Q: What does r²SCAN give for B7P2As3Sb2 [#160]?
A: The lowest zone-center optical phonon frequency (negative if imaginary) is 66.52 cm^-1.

Q: What does PBEsol give for CdHgS2 [#8]?
A: The lowest zone-center optical phonon frequency (negative if imaginary) is 24.96 cm^-1.

Q: What does PBEsol+D4 give for double perovskite InNaCs2Cl6?
A: The lowest zone-center optical phonon frequency (negative if imaginary) is 23.24 cm^-1.

Q: What does PBEsol give for Zn4SeS2Te [I-4] (+2% biaxial strain in the (100) plane, other dimensions held)?
A: The lowest zone-center optical phonon frequency (negative if imaginary) is 72.42 cm^-1, the average ε∞ is 7.335 and the long-wavelength index of refraction (isotropic average) is 2.708.

Q: What does r²SCAN give for B3As2Sb [#119]?
A: The lowest zone-center optical phonon frequency (negative if imaginary) is 139.4 cm^-1, the lattice thermal conductivity (κxx + κyy + κzz)/3 at 300 K is 312.6 W/(m K), the in-plane (⊥ c) lattice thermal conductivity at 300 K is 384.0 W/(m K) and the directionally averaged lattice thermal conductivity at 300 K without isotope scattering is 392.9 W/(m K).

Task: estimate the Stillinger-Weber (force field) result for ZnCd5SSe5 [#146].
Answer: lowest zone-center optical phonon frequency (negative if imaginary) 78.15 cm^-1

Task: estimate the PET-OMAD-S (machine-learned potential) result for Sn3Ge2C [#119] (+1% uniaxial strain parallel to [001]).
Answer: lowest zone-center optical phonon frequency (negative if imaginary) 43.36 cm^-1

Q: What does r²SCAN give for AlGa3As4 [#38]?
A: The lowest zone-center optical phonon frequency (negative if imaginary) is 63.82 cm^-1, the lattice thermal conductivity (κxx + κyy + κzz)/3 at 300 K is 34.90 W/(m K) and the directionally averaged lattice thermal conductivity at 300 K without isotope scattering is 35.59 W/(m K).

Q: What does r²SCAN give for BiLa3Sc4O12 [#1]?
A: The lowest zone-center optical phonon frequency (negative if imaginary) is 35.55 cm^-1, the average ε∞ is 4.857 and the long-wavelength index of refraction (isotropic average) is 2.204.

Task: estimate the HSEsol result for LaSrO4 [#8].
Answer: lowest zone-center optical phonon frequency (negative if imaginary) -284.9 cm^-1

Task: estimate the PBEsol result for ZrVC2 [P63/mmc].
Answer: lowest zone-center optical phonon frequency (negative if imaginary) 164.0 cm^-1, ab-plane electron-phonon resistivity at 300 K 15.52 micro-ohm cm, phonon-induced electrical resistivity in the c direction at 300 K 13.87 micro-ohm cm, electron-phonon coupling parameter 0.521 and electron mean free path at 300 K 6.074 nm

Q: What does LDA give for ZrCl4 [#121] (under 4 GPa)?
A: The lowest zone-center optical phonon frequency (negative if imaginary) is 77.59 cm^-1.

Task: estimate the PET-OMAD-S (machine-learned potential) result for ZnCa3N2O [#123].
Answer: lowest zone-center optical phonon frequency (negative if imaginary) 132.6 cm^-1, lattice thermal conductivity (κxx + κyy + κzz)/3 at 300 K 6.802 W/(m K), in-plane (⊥ c) lattice thermal conductivity at 300 K 6.826 W/(m K), c-axis lattice thermal conductivity at 300 K 6.753 W/(m K) and directionally averaged lattice thermal conductivity at 300 K without isotope scattering 6.973 W/(m K)

Q: What does HISS give for PbAu3Sr2 [#166] (keeping the Sr2Au3Ge lattice)?
A: The lowest zone-center optical phonon frequency (negative if imaginary) is 46.19 cm^-1.

Q: What does r²SCAN give for Zn3MgS2Se2 [#35]?
A: The lowest zone-center optical phonon frequency (negative if imaginary) is 77.85 cm^-1, the average ε∞ is 5.379 and the long-wavelength index of refraction (isotropic average) is 2.319.

Task: estimate the PBEsol result for GePbCSn [Cc] (at 5 GPa).
Answer: lowest zone-center optical phonon frequency (negative if imaginary) 43.98 cm^-1

Q: What does PBEsol give for Mg2Zn2S3Se [P3m1]?
A: The lowest zone-center optical phonon frequency (negative if imaginary) is 39.83 cm^-1.

Task: estimate the PET-MAD-S 1.6 (machine-learned potential) result for Cu4ZrHfMg2 [#123].
Answer: lowest zone-center optical phonon frequency (negative if imaginary) 57.47 cm^-1

Task: estimate the MACE-MPA-0 (machine-learned potential) result for SnHgAg2S4 [#121] (+0.5% uniaxial strain parallel to [001]).
Answer: lowest zone-center optical phonon frequency (negative if imaginary) 31.41 cm^-1

Q: What does PBEsol give for Sn3Ge5 [#38]?
A: The lowest zone-center optical phonon frequency (negative if imaginary) is 39.32 cm^-1.

Task: estimate the EAM (force field) result for Pt5NiTi [#123].
Answer: lowest zone-center optical phonon frequency (negative if imaginary) 56.89 cm^-1

Task: estimate the PBEsol result for TiSc4O8 [#12] ((010) biaxial strain, ε = +0.75%).
Answer: lowest zone-center optical phonon frequency (negative if imaginary) -186.5 cm^-1, average ε∞ 4.845 and long-wavelength index of refraction (isotropic average) 2.201

Task: estimate the PET-OMAD-S (machine-learned potential) result for AlGa3B3N7 [#160].
Answer: lowest zone-center optical phonon frequency (negative if imaginary) 82.98 cm^-1

Q: What does SevenNet-0 (machine-learned potential) give for GaY [#63] (keeping the YSi lattice)?
A: The lowest zone-center optical phonon frequency (negative if imaginary) is 98.47 cm^-1.